Calculated properties

Formula & Symmetry & System & Theory & Remark & Result \\
\hline
β-Si3N4 (0001) slab, Si-H coverage 6.0 nm⁻² and NH coverage 6.0 nm⁻² & - & etch step (*N)2(*NH)SiH + HF(g) + NH3(g) → (*N)2SiHF···*NH2 + NH3(g) (HF adding across the Si-N back bond (to *NH), with NH3 as the proton's relay), periodic slab with a lateral area of 1.50 nm² & transition-state theory on HSE06-D3(BJ)//r2SCAN+rVV10 with a ωB97M-V cluster correction & r2SCAN+rVV10 missed its lab check on barriers & log10(k/s⁻¹) for barrier crossing from the adsorbed state at 25 °C -8.0; log10(k/s⁻¹) for barrier crossing from the adsorbed state at 250 °C 0.2; log10(k/s⁻¹) for barrier crossing from the adsorbed state at 600 °C 4.5 \\
Ti3SiC2 & P63/mmc & diffusion of interstitial Fe & DFT (r2SCAN) & - & Bader charge on Fe in the most stable configuration -0.75 e; magnetic moment of Fe in the lowest-energy state 1.58 Bohr magnetons; relaxation volume in the lowest-energy state 9.5 Å^3; shortest Fe-Si distance in the lowest-energy state 2.19 Å; shortest Fe-Ti distance in the lowest-energy state 2.49 Å \\
reactant complex of the gas-phase insertion SiH(N(CH3)2)3 + SiF2 → CH3N(CH3)Si(N(CH3)2)(SiHF2)N(CH3)CH3 & - & total electron spin 0 & PW6B95-D3(BJ)//ωB97X-D3(BJ) & not checked against measurements & relative enthalpy at 298 K (vs. separated reactants) -72.2 kJ mol⁻¹ \\
amorphous Ga-Zn-O with Ga:Zn = 2:1 & - & O atom (bonded to 3 Ga at 1.87 to 2.15 Å), defect-free quenched configuration #5 & DFT (r2SCAN) & such values missed their lab check; a learned potential made the glass & ¹⁷O quadrupolar coupling constant C_Q 4.32 MHz; quadrupolar asymmetry parameter η_Q 0.61 \\
sodium adatom on palladium (100) & - & - & RPBE & the same calculation in r2SCAN+rVV10 missed its lab check on metal adatoms; the slab's magnetism may be an artefact & energy of adsorption from the free atom (negative for stable adsorption) -2.262 eV \\
amorphous Ga-Zn-O with Ga:Zn = 1:1 & - & Ga atom (bonded to 4 O; 2.37 Å from the defect) at interstitial H (charge -1; as H on metal; nearest metals Zn at 1.6 Å, Ga at 2.1 Å, Ga at 2.4 Å, Zn at 3.0 Å and Zn at 3.1 Å) & DFT (r2SCAN) & such values missed their lab check; a learned potential made the glass; usually not the lowest form at this charge & ⁷¹Ga NMR quadrupolar coupling parameter C_Q -17.9 MHz; quadrupolar asymmetry parameter η_Q 0.84 \\
Al adatom/4H-SiC(0001):H (one H on each outermost Si) & - & - & transition-state theory on HSE06//r2SCAN+rVV10 & the same calculation in r2SCAN+rVV10 missed its lab check on barriers; the prefactor is assumed, and may be tenfold off; only a scale, as the barrier is under 3 kT & Γ_hop per path in the easiest direction at 25 °C 4.4e+12 s⁻¹; Γ_hop per path in the easiest direction at 100 °C 5.9e+12 s⁻¹; Γ_hop per path in the easiest direction at 250 °C 8.9e+12 s⁻¹; Γ_hop per path in the easiest direction at 400 °C 1.2e+13 s⁻¹ \\
alpha-cristobalite SiO2 (101) surface, single silanol coverage 4.9 /nm² & - & reaction O-H* + Co(MeCp)2 → O-Co(MeCp)* + MeCpH (first ligand exchange), 1.63 nm² slab cell & r2SCAN+rVV10 & its electronic state is in doubt & new Co-O bond length in the product 1.83 Å \\
polar Pca2₁ phase of Hf0.5Zr0.5O2 doped with N on 3.12% of anion sites and compensated by vacancies on 1.56% of O sites & - & (111) thin film, in-plane biaxial strain 0%, one Hf16Zr16O61N2 quasirandom supercell, homogeneous ferroelectric switching along the polar/spacer layer-exchange path & HSE06 on r2SCAN+rVV10 geometries & not checked against measurements & ferroelectric switching energy barrier 62.4 meV per formula unit \\
polar orthorhombic (Pca21) ZrO2 with La on 3.12% of the cation sites, Sc on 3.12% of the cation sites and compensating vacancies on 1.56% of the O sites & - & stress-free, one quasi-random Zr30LaScO63 cell & DFT (PBEsol) & not checked against measurements & Hill-averaged bulk modulus 197 GPa; G_H 96 GPa \\
interstitial H in amorphous In-Ga-Zn oxide (In:Ga:Zn = 2:1:3) & - & 162-atom sample no. 7 & DD-PBE0 + transition-state theory with r2SCAN prefactors & a learned potential made the glass; the activation energy is too high, to judge by measurements & base-10 logarithm of the diffusivity prefactor D_0 in cm²/s in the +1 charge state, 100–400 °C -1.8 \\
gaseous Hf(OMe)4(py) & - & name: tetramethoxo(pyridine)hafnium & ωB97M-V without VV10//ωB97X-D3(BJ) & not checked against measurements & static isotropic electronic polarizability α_iso 25.9 Å^3 \\
the gas-phase dissociative ionization e⁻ + SeCl(NHtBu) → Se(NHtBu) + Cl⁺ + 2 e⁻ & - & - & r2SCAN-D4//ωB97X-D3(BJ) & not checked against measurements & reaction threshold energy from thermochemistry at 0 K 15.61 eV \\
Al3Ir & P63/mmc & substrate-free layer, 0.21 nm thick, parallel to the (11-20) plane, number of atomic layers N = 1 & DFT (r2SCAN) & not checked against measurements; partly reconstructed from the ideal cut & per-atom excess energy E_exc vs. bulk (0 K) 1.431 eV/atom; energy relative to bulk, normalised to the nominal surface area (T = 0 K) 1.60 J m⁻² \\
Br adsorbed on clean Rh(100), coverage 10.5 nm⁻² & - & reaction Br(g) → Br(surface), lateral cell area of 1.15 nm² & r2SCAN+rVV10 & this method missed its lab check; a rebuilt layer, which a real surface needn't reach; its electronic state is in doubt; r2SCAN+rVV10's magnetism here may be an artefact & average reaction energy from zero to this coverage -2.98 eV \\
decomposition of chemisorbed or physisorbed CH3C(CH2)CH3 to surface-bound CH3C(CH2)CH2 and H on Al/Ru-terminated RuAl(110) & - & - & harmonic transition-state theory on RPBE//rev-vdW-DF2 & - & log10(k_1/s⁻¹), forward step, T = 200 °C 9.3; log10(k_1/s⁻¹), forward step, T = 300 °C 9.9; log10(k_1/s⁻¹), forward step, T = 400 °C 10.4; log10 of the reverse reaction rate per site in s⁻¹ at unit coverages and 300 °C 6.1; common logarithm of the reaction probability per molecule striking the surface from the gas at 300 °C -6.2 \\
m-ZrO2 & - & complex formed by Zr-site Ta and Zr-site Ge, charge 0, spin 1/2, about C1 symmetry, nucleus: Ta with 7 O at 1.96 to 2.25 Å, part of the defect, 3.89 Å from the atom with the most spin & PBEsol on HSE06 geometries & transition-metal guests' couplings missed their lab check; this charge is never the stable one; the isotropic part lacks core polarization & anisotropic hf constant b(¹⁸¹Ta) (defined by A∥ = a + 2b) 1.23 MHz \\
GaN & - & interstitial Ir atom, charge +2, spin 1/2, about Cs symmetry, nucleus: Ga with 4 N at 1.92 to 1.96 Å, 5.45 Å from the atom with the most spin & hybrid DFT (HSE06) & this charge is never the stable one & C_Q(⁶⁹Ga) -10.1 MHz; electric field gradient asymmetry parameter 0.59; spin density integrated over the atom's Voronoi cell 0.003 electrons; local p-channel spin population (PAW-sphere projection) 0.002 electrons; N_d↑ − N_d↓ in the atom's PAW sphere 0.001 electrons \\
vitreous HfSiO4 & - & reaction Si-O + H2S → Si-SH + H-O of one molecule with one Si-O bond, one selected 1.61 Å bond with a low TS and a low product, the attacked Si bonded to 4 O, the leaving O bonded to 1 Si and 1 Hf at 137° to the bond & r2SCAN on r2SCAN+rVV10 geometries & barely checked against measurements; a learned potential made the glass; other bonds change too; probably about 0.2 eV too low, to judge by coupled cluster on molecules; the search is unsure in glasses with a metal; the highest of 2 saddles; includes the molecule's move from another atom, where it may react more easily; the attacked bond doesn't fully break; a higher saddle may lie on the way & energy barrier relative to the most stable pre-reaction complex at the bond 0.58 eV \\
wurtzite AlN & P63mc & Na on Al's site, charge +1, spin 3/2, about C3v symmetry, nucleus: Na with 4 N at 2.19 to 2.22 Å, part of the defect, 2.19 Å from the atom with the most spin & PBEsol on HSE06 geometries & - & ²³Na quadrupolar coupling constant C_Q -0.62 MHz; spin density integrated over the atom's Voronoi cell 0.076 electrons \\
amorphous In-Ga oxide (In:Ga = 2:1) & - & In atom (neighbours O at 2.07, 2.07, 2.07, 2.11 and 2.34 Å; nearest metal Ga at 3.09 Å), defect-free, quenched sample 6 & DFT (r2SCAN) & not checked against measurements; a learned potential made the glass & initial-state contribution to the In 1s binding energy shift from the average over In atoms in the defect-free film -0.01 eV \\
amorphous In-Ga-O with In:Ga = 1:5 & - & Ga atom (bonded to 5 O; 3.54 Å from the defect) at interstitial H (charge -1; as a hydroxyl; nearest metals Ga at 2.4 Å, Ga at 2.7 Å, In at 2.7 Å, Ga at 2.8 Å and In at 3.2 Å) & LAK on r2SCAN geometries & such values missed their lab check; a learned potential made the glass; it may ionize in a larger cell; metals trap two of the electrons, and in HSE06 such forms are almost never as stable as charge +1 & ⁷¹Ga NMR quadrupolar coupling parameter C_Q 8.0 MHz \\
reaction Ni(acac)2* → Ni(acac)* + acac* on Ni/Si-terminated NiSi(111) precovered with 5.2 Cl per nm² & - & 1.54 nm² cell, acac: acetylacetonate & rev-vdW-DF2 & this method missed its lab check on clean surfaces' barriers; the layer rearranges into a higher form than its reference, and a lower one may exist; the search may have missed a lower arrangement of the layer; a lower path may have been missed; the saddle is mainly another motion than the bond's breaking; DFT didn't follow the whole path & activation barrier relative to the adsorbed reactant 0.41 eV \\
Te-doped InAlP2 (P4̅m2), 3.12% Te_P, 6.8×10²⁰ cm⁻³ & - & ordered alloy, neutral dopants in a periodic supercell, undoped r2SCAN lattice parameters, without SOC & TASK on r2SCAN geometries & not checked against measurements & free-electron-to-donor ratio n/N_D 1 \\
Hf on Si's site near the interface of Hf0.5Zr0.5O2/SiO2 on Si(001) & - & 2.5 Å into the amorphous SiO2 from interface 2, the first interface of SiO2 with Hf0.5Zr0.5O2, at a site bonded to 4 O & TASK & one site in one model; shallow levels aren't counted & stable defect charge state q from VBM to CBM of Si 0.00 e \\
splitting of surface-bound WO2F2 into adsorbed WO2F and one fluorine adatom on the silicon-terminated (112) face of tetragonal WSi2 precovered with 4.8 oxygen atoms per square nanometer & - & simulation cell of 1.24 nm² in the surface plane & rev-vdW-DF2 & this method missed its lab check on clean surfaces' barriers; the barrier may be too high, as the path starts above the reactants' lowest state; the saddle has no imaginary mode on a rigid slab; the surface itself rearranges & ΔE_a,app (covered − clean), with gas-phase reference states -0.23 eV \\
β-Ga2O3 & C2/m & C on O's site next to interstitial H, on the O site with 3 Ga neighbours at a mean 1.91 Å, net spin 0 μB at charge +3 and 1 μB at charge +2, in a metastable form at charge +3 & HISS & it has rearranged away from the named sites; one charge is never the lowest (negative U); the host also self-traps holes; such barriers missed their lab check, and real ones can be far lower & classical barrier to hole trapping by the defect in charge state +2, from configuration-coordinate curves 0.11 eV; E_b (Marcus), hole capture, q = +2 0.12 eV \\
initially bare W(110), after adding 14.2 F per nm² & - & one impact of a neutral 15 eV Ar atom, incident along the normal, on a line that passes 1.68 Å from F 1.6 Å above the top and 1.37 Å from F 1.3 Å above the top, slab at 0 K, at the moment of the greatest force on the projectile & r2SCAN molecular dynamics & one trajectory, not a mean & total force on the impinging particle 11.0 eV/Å; d(projectile–nearest F) 1.97 Å; projectile depth coordinate measured from the host's highest atom (positive into the solid) -1.37 Å; E_kin,proj 0.23 eV \\
HfB2 & P6/mmm & vacancy-assisted Zr migration, replacing hafnium, with a hafnium-site vacancy as its partner & PBEsol on r2SCAN geometries & the same calculation in r2SCAN missed its lab check; may not be converged with the cell's size & activation energy of diffusion at a fixed vacancy concentration 6.74 eV \\
fluorinated wurtzite ZnO(0001), with 5.6 bridging F per nm² & - & surface Zn atom (bonded to 3 O, and to Cl of the adsorbate; 1.1 Å below the adsorbate-free surface's top heavy atom; one of 3 alike) beside reacted SiMe3Cl (split into C3H9FSi (with F from the slab, with no bond to the surface) and Cl (on Zn)), coverage 0.92 per nm² & PBEsol ΔSCF on r2SCAN+rVV10 geometries & its lab check passed, but had no case like this; the slab has an unscreened polarization field; the slab's own field lowers the top's lines by roughly 0.2 eV against the substrate's; other products may be lower & Zn 2p3/2 BE shift from the substrate signal 0.46 eV \\
the reaction BH* → B* + H* on Ir(100) & - & - & rev-vdW-DF2 & the saddle is mainly another motion than the bond's breaking & B-H separation at the saddle point for the dissociating bond 1.26 Å; modulus of the imaginary harmonic frequency of the transition structure on a rigid slab 550 1/cm; Bader charge on the adsorbate in the transition state (net) 0.12 e; ZPE(TS) − ZPE(reactant state) -0.05 eV \\
Pb single atom on a free-standing 1H-WS2 monolayer with a single O-for-S substitution in the top S layer & - & where the adatom comes to rest after approaching the upper face & r2SCAN+rVV10 & - & Bader charge of Pb 0.41 e; Hirshfeld moment on Pb 1.28 Bohr magnetons; total spin magnetic moment 2 Bohr magnetons; shortest lead–oxygen distance 2.43 Å \\